Simulation summary

TiW2Ge6 in C222 was studied in r²SCAN, where its modulus of rigidity (G) equals 117 GPa and its Young's modulus E equals 285 GPa.

The (1 1 0) surface of PtK2As2 in Cmcm, no. 63 was studied in r²SCAN, where its surface energy equals 0.25 J/m2.

Within r²SCAN+rVV10, PtSi3P2 in P1, no. 1 is found to have a mean atomic volume of 17.0 Å³ per atom.

KNdO2 in R-3m was studied in r²SCANh (remark: 4f levels left out), where its calculated Eg equals 4.94 eV.

GeTe (germanium monotelluride) in Pnma, no. 62 was studied in HSE06, where its calculated smallest direct gap equals 0.82 eV.

ZnRh4Sc3 in R-3m, no. 166 was studied in r²SCAN, where its r2SCAN square-wire resistivity ρ (w = 8 nm, T = 300 K, any SOC correction included) equals 27.3 μΩ-cm, its Drude momentum relaxation time of electrons at 300 K in r2SCAN, with any spin-orbit coupling correction included equals 35.5 fs, its Ziman resistivity ρe-ph at T = 77 K (r²SCAN plus SOC correction, if any) equals 0.97 μΩ-cm, its ωp (r2SCAN + SOC correction, if any) equals 4.54 eV, its phonon-limited TCR at 300 K (r2SCAN, including any SOC correction) equals 0.368 % per K and its maximum-to-minimum directional resistivity ratio from r2SCAN with any spin-orbit coupling correction equals 1.03.

Experimentally, RuSbTe (P21/c) has a band gap of 0.5 eV (thermal gap, from data above 500 K, resistivity vs temperature). Within HSE06, arsenopyrite-type RuSbTe in P2_1/c, no. 14 is found to have a calculated Eg of 1.09 eV.

Sc5GeTe4 in R-3m was studied in r²SCAN, where its ΔHf equals -1.29 eV per atom.